Simulation summary

BaSrAl4S4Se4 in C222 was studied in LMBJ, where its calculated band gap Eg equals 4.42 eV.